First-principles data

r2SCAN run on CaZn₁₀Ga₂ (space group No. 69) finished: CIE L* = 91, CIELAB a* = -1, colour coordinate b* = 0.00, CIELAB chroma = 1